Within transition-state theory on rev-vdW-DF2//r2SCAN+rVV10, ZrCl4 adsorbed on a full inhibitor layer of (dimethylamino)trimethylsilane (bound by SiMe3(NMe2) + H* → SiC3H9* + C2H7N; 2.5 per nm²), less one molecule per cell, on OH-terminated amorphous HfO<sub>2</sub> (6.7 OH nm⁻²) (1.19 nm² cell) (remark: not checked against measurements; one patch of a glass that a learned potential made; with estimated vibrations) is found to have a Arrhenius activation energy of molecular desorption (250 °C) of 1.79 eV, a log10 of the rate constant of molecular desorption in s⁻¹ (150 °C) of -2.3, a log10 of the rate constant of molecular desorption in s⁻¹ (250 °C) of 1.8 and a log10 of the rate constant of molecular desorption in s⁻¹ (350 °C) of 4.6.

Within transition-state theory on optB88-vdW//r2SCAN+rVV10, bis(ethylcyclopentadienyl)ruthenium adsorbed on a full inhibitor layer of phenylphosphonic acid (bound by PhPO3H2 → PC6H6O3* + ½ H2; 4.5 per nm²) on bare TiN(100) (1.78 nm² cell) (remark: not checked against measurements; its electronic state is in doubt; with estimated vibrations) is found to have a Arrhenius activation energy of molecular desorption (250 °C) of 0.86 eV, a log10 of the rate constant of molecular desorption in s⁻¹ (150 °C) of 8.0, a log10 of the rate constant of molecular desorption in s⁻¹ (250 °C) of 10.0 and a log10 of the rate constant of molecular desorption in s⁻¹ (350 °C) of 11.3.

Within transition-state theory on r2SCAN+rVV10, Co(CO)3(NO) adsorbed on a full inhibitor layer of (dimethylamino)trimethylsilane (bound by SiMe3(NMe2) + H* → SiC3H9* + C2H7N; 0.7 per nm²) on SiOCH, modeled as methylated amorphous SiO<sub>2</sub> with 2.8 Si-CH<sub>3</sub> and 1.4 OH per nm² (1.45 nm² cell) (remark: not checked against measurements; one patch of a glass that a learned potential made; the slab may have a lower form; with estimated vibrations) is found to have a Arrhenius activation energy of molecular desorption (250 °C) of 0.44 eV, a log10 of the prefactor of molecular desorption in s⁻¹ (250 °C) of 16.8, a log10 of the rate constant of molecular desorption in s⁻¹ (150 °C) of 11.5 and a log10 of the rate constant of molecular desorption in s⁻¹ (250 °C) of 12.5.

H2O adsorbed on a full inhibitor layer of acetylacetone (enol) (bound by Hacac + OH* → C5H7O2* + H2O; 3.6 per nm²) on amorphous Al2O3 with 7.2 OH per nm² (1.11 nm² cell) was studied in transition-state theory on rev-vdW-DF2//r2SCAN+rVV10 (remark: r2SCAN+rVV10 missed its lab check on layers' densities and losses; one patch of a glass that a learned potential made; the slab has a lower form), where its Arrhenius activation energy of molecular desorption (250 °C) equals 0.70 eV, its log10 of the rate constant of molecular desorption in s⁻¹ (150 °C) equals 7.9, its log10 of the rate constant of molecular desorption in s⁻¹ (250 °C) equals 9.5, its log10 of the rate constant of molecular desorption in s⁻¹ (350 °C) equals 10.5 and its log10 of the rate constant of molecular desorption in s⁻¹ (450 °C) equals 11.3.

Within transition-state theory on rev-vdW-DF2//r2SCAN+rVV10, bis(ethylcyclopentadienyl)ruthenium adsorbed on a full inhibitor layer of (dimethylamino)trimethylsilane (bound by SiMe3(NMe2) → SiC3H9* + C2H6N*; 1.2 per nm²), less one molecule per cell, on W(110), with half a layer of O in threefold hollows (2×1) (1.70 nm² cell) (remark: not checked against measurements; with estimated vibrations) is found to have a Arrhenius activation energy of molecular desorption (250 °C) of 0.89 eV, a log10 of the rate constant of molecular desorption in s⁻¹ (150 °C) of 7.6, a log10 of the rate constant of molecular desorption in s⁻¹ (250 °C) of 9.6 and a log10 of the rate constant of molecular desorption in s⁻¹ (350 °C) of 11.0.

Tricarbonyl(trimethylenemethane)ruthenium adsorbed on a full inhibitor layer of pinacolborane (bound by HBpin → BC6H12O2* + ½ H2; 2.5 per nm²), less one molecule per cell, on bare Ru(0001) (1.57 nm² cell) was studied in transition-state theory on optB88-vdW//r2SCAN+rVV10 (remark: not checked against measurements; with estimated vibrations), where its Arrhenius activation energy of molecular desorption (250 °C) equals 3.36 eV, its log10 of the rate constant of molecular desorption in s⁻¹ (150 °C) equals -21.8, its log10 of the rate constant of molecular desorption in s⁻¹ (250 °C) equals -14.1 and its log10 of the rate constant of molecular desorption in s⁻¹ (350 °C) equals -9.0.

Within transition-state theory on r2SCAN+rVV10, Mo(C6H6)2 adsorbed on Cu(111) (clean surface) (0.88 nm² cell) (remark: a structure isn't fully relaxed) is found to have a Arrhenius activation energy of molecular desorption (250 °C) of 0.98 eV, a log10 of the prefactor of molecular desorption in s⁻¹ (250 °C) of 16.0, a log10 of the rate constant of molecular desorption in s⁻¹ (150 °C) of 4.3, a log10 of the rate constant of molecular desorption in s⁻¹ (250 °C) of 6.6, a log10 of the rate constant of molecular desorption in s⁻¹ (350 °C) of 8.1 and a log10 of the rate constant of molecular desorption in s⁻¹ (450 °C) of 9.1.